| formula | space group | system | functional | remark | result |
|---|---|---|---|---|---|
| Ta4N3 | I4/mmm | Bi substituting for Ta, vacancy-ordered rock-salt structure, lowest-energy inequivalent site | optB86b-vdW on r2SCAN geometries | not checked against measurements | dissolution energy of Bi with elemental bulk Bi and Ta as reference states 5.61 eV |
| molybdenum phosphide | P-6m2 | Fe substituting for Mo, Δμi ≤ 0 and vacancy E_f ≥ 0 as the only bounds on the rich limits, no limits from other compounds | PBEsol on r2SCAN geometries | not checked against measurements | solution energy of Fe under Mo-rich conditions, relative to bulk Fe 1.17 eV; solution energy of Fe under P-rich conditions, relative to bulk Fe -0.36 eV |
| alpha-Al2O3 | R-3c | Cl on O's site next to Zr on Al's site, charge +1, spin 1/2, about C1 symmetry, nucleus: Zr with 5 O at 2.01 to 2.27 Å and 1 Cl at 2.39 Å, part of the defect and with the most spin | r2SCAN on HSE06 geometries | - | Voronoi atomic spin population ρ 0.673 electrons |
| monoclinic zirconia | - | Mn substituting for Zr, charge 0, spin 3/2, about C1 symmetry, nucleus: Mn with 6 O at 1.84 to 2.16 Å, part of the defect and with the most spin | HSE06 | transition-metal guests' couplings missed their lab check; the orbital term is left out, and may be large | isotropic part of the manganese-55 hyperfine interaction -125 MHz; ⁵⁵Mn dipolar HFC constant (A∥ − A_iso)/2 4.79 MHz |
| NbAl3 | I4/mmm | dissolved Sn, rich limits set by the pure elements or spontaneous vacancies, ignoring other compounds | r²SCAN | this method missed its lab check | activation energy for Al-vacancy-mediated diffusion at equilibrium under Nb-rich conditions, referenced to the most stable site 2.49 eV; Al-rich equilibrium activation enthalpy of diffusion via V_Al, with its most stable site as the zero of energy 3.13 eV |
| copper | Fm-3m | ordered alloy with Ag substituting for 1 of 16 Cu atoms, Cu15Ag (neutral, Im-3m), loaded in tension along [110] with the transverse and shear stresses relaxed | r²SCAN | - | lateral strain ε_lat parallel to [001] at 1% axial extension -0.8 %; lateral strain ε_lat parallel to [001] at 2.5% axial extension -2.1 %; lateral strain ε_lat parallel to [001] at 5% axial extension -4.4 %; lateral strain ε_lat parallel to [001] at 6.2% axial extension -5.7 %; lateral strain ε_lat parallel to [001] at 7.5% axial extension -7.0 %; lateral strain ε_lat parallel to [001] at 8.1% axial extension -7.7 % |
| hydrolysis of the Si-Si bond in Si(SiH3)F2-SiH3 (a cluster model of silicon) in aqueous solution | - | associative mechanism, in pure water, 6 extra water molecules treated explicitly | ωB97M-V/SMD//B3LYP-D4 | this method missed its lab check | relative Gibbs energy of the pre-reactive complex (25 °C, separated reactants as zero) 20.1 kJ/mol; activation free energy ΔG‡ from the isolated reactants to TS1 at 25 °C (H transfer with formation of the Si-O bond) 37.1 kJ/mol; ΔG for forming the first intermediate, an adduct, from the separate reactants at 25 °C 17.2 kJ/mol; ΔG(TS2, Si–Si cleavage) vs. separated reactants at 25 °C 66.1 kJ/mol; ΔG(separated reactants → Int2) at 25 °C, with the bond cleaved and a new substituent on the central atom 61.8 kJ/mol; free energy of the product complex with respect to the isolated reactants at 25 °C -100.8 kJ/mol |
| beta-silicon nitride | P6_3/m | Hf–O defect pair (Hf_Si–O_N), charge 0, spin 1/2, on the N site with 3 Si at a mean 1.73 Å, about Cs symmetry, nucleus: Si with 1 O at 1.70 Å and 3 N at 1.70 to 1.71 Å, 3.29 Å from the atom with the most spin | r2SCAN on HSE06 geometries | this charge is never the stable one; the isotropic part lacks core polarization | ²⁹Si Fermi contact term -9.97 MHz; ²⁹Si dipolar hyperfine coupling T (A∥ = a_iso + 2T) -0.89 MHz |